Simulation summary

PtNiAlAs in Pmn21 by PET-OMat-S (machine-learned potential) → mean atomic volume 15 Å³/atom
ordered Mg0.5Zn0.5O in P3m1, No. 156, Sb replacing Mg (Sb_Mg) (site 1 of 3), on 1 of 9 sublattice sites by DFT-LDA → lattice constant a 3.265 Å, c 15.44 Å, doped-site bond distance d_avg, averaged over the 4 nearest neighbours 2.190 Å, lattice volume change on a per-atom basis 3.583 %
Ti2ZrCN2 in I4mm by DFT (r2SCAN) → lattice constant a 3.109 Å, c 13.34 Å
cubic perovskite CsCaCl3 in Pm-3m, Na substituting for Ca, 1 in 7 by PET-MAD-S 1.6+D3(BJ) (machine-learned potential) → substitution energy E_sub 3.6 eV
Al3Ga3AsP2Sb3 in P31m, No. 157 by PET-MAD-S 1.6+D3(BJ) (machine-learned potential) → K0 65 GPa
HfTiTe4 in P-3m1, neutral O interstitial, 24-atom cell by PBE+D3(BJ) → DOS within ~0.4 eV of EF 0.375 states/eV per atom
L11 CuNi, neutral H interstitial defect (H_i), 32-site supercell, μ_Cu at the Cu-rich limit by DFT (r2SCAN) (remark: doubtful: the cells may be in different spin or electronic states, so their differences needn't come from the stated change) → ΔEf -0.1 eV
VSi2, (0001) film, about 10 Å thick, with Nb for the outermost V by DFT (PBEsol) (remark: doubtful) → computed VBM–CBM gap 0.0 eV